Calculated properties

According to MACE-MPA-0 (machine-learned potential), V2FeCoPtNi3 (Imm2, No. 44) has an energy of mixing from V2Fe2PtNi3 and V2Co2PtNi3 in the I4mm structure of -10.06 meV/atom.